Relaxed structures from a DFT study of the reaction CCHCHCHC* → CHCHC* + CHC* on Rh(211) precovered with 5.6 O per nm²

They can include metastable forms and reference structures, such as a clean host or a free molecule. Learned potentials proposed many of the starting structures, and made any amorphous part.

A slab (O6Rh72), relaxed in rev-vdW-DF2 with the first 36 atoms held:
78
Lattice="10.4379 0 0 -2.0876 10.227 0 0 0 25" pbc="T T F"
Rh 9.394 0.852 6
Rh 7.307 2.557 6
Rh 5.219 4.261 6
Rh 3.131 5.966 6
Rh 1.044 7.67 6
Rh -1.044 9.375 6
Rh 3.479 0 6.778
Rh 1.392 1.704 6.778
Rh -0.696 3.409 6.778
Rh 7.654 5.114 6.778
Rh 5.567 6.818 6.778
Rh 3.479 8.523 6.778
Rh 5.915 0.852 7.556
Rh 3.827 2.557 7.556
Rh 1.74 4.261 7.556
Rh -0.348 5.966 7.556
Rh 8.002 7.67 7.556
Rh 5.915 9.375 7.556
Rh 0 0 8.334
Rh 8.35 1.704 8.334
Rh 6.263 3.409 8.334
Rh 4.175 5.114 8.334
Rh 2.088 6.818 8.334
Rh 0 8.523 8.334
Rh 2.436 0.852 9.112
Rh 0.348 2.557 9.112
Rh 8.698 4.261 9.112
Rh 6.611 5.966 9.112
Rh 4.523 7.67 9.112
Rh 2.436 9.375 9.112
Rh 6.959 0 9.89
Rh 4.871 1.704 9.89
Rh 2.783 3.409 9.89
Rh 0.696 5.114 9.89
Rh -1.392 6.818 9.89
Rh 6.959 8.523 9.89
Rh 9.376 0.841 10.627
Rh 1.043 7.659 10.637
Rh -1.045 9.374 10.619
Rh 7.311 2.54 10.682
Rh 5.218 4.26 10.655
Rh 3.115 5.96 10.693
Rh 1.37 1.706 11.403
Rh 9.728 3.373 11.44
Rh 7.653 5.1 11.439
Rh 5.567 6.811 11.399
Rh 3.459 8.496 11.424
Rh 1.393 10.221 11.417
Rh 5.912 0.863 12.143
Rh 3.852 2.565 12.162
Rh 1.749 4.261 12.169
Rh -0.355 5.971 12.169
Rh 8.018 7.665 12.182
Rh 5.897 9.355 12.185
Rh -0.007 8.589 12.915
Rh 8.357 10.184 12.895
Rh 6.264 3.422 13.043
Rh 8.366 1.627 13.065
Rh 4.165 5.116 13.078
Rh 2.038 6.855 13.142
Rh 2.4 0.83 13.714
Rh 8.653 4.205 13.748
Rh 6.585 5.907 13.738
Rh 4.498 7.623 13.694
Rh 2.407 9.405 13.734
Rh 0.346 2.484 13.854
Rh 4.863 1.735 14.45
Rh 2.812 3.354 14.428
Rh 0.658 5.02 14.542
Rh -1.176 7.004 14.597
Rh 6.986 8.669 14.566
Rh 4.802 10.188 14.615
O 8.759 0.393 14.799
O 0.815 6.923 14.826
O 1.696 1.866 15.233
O -0.571 3.651 15.217
O 7.412 6.897 15.237
O 5.139 0.045 15.434
